DFT results

Cu located at the Σ5 (001) twist grain boundary of fcc Al (solute at the most compressed Al site of the GB, 1 atom per 0.80 nm²) was studied in r²SCAN (remark: this method missed its lab check), where its ΔE_seg (bulk Al substitutional reference, negative = exothermic segregation) equals -0.02 eV.